{"compound": "rutile (TiO2)", "system": "Ti-site Ni (Ni_Ti), charge +2, spin 1, about Cs symmetry, nucleus: Ti with 6 O at 1.81 to 2.20 Å, 2.2 Å from the atom with the most spin", "method": "DD-PBE0 on HSE06 geometries", "remark": "not checked against measurements; a lower, rearranged state exists; the ground state is unsure; the sign means little, as η is near 1", "quadrupole coupling eQVzz/h of ⁴⁷Ti [MHz]": -27.2}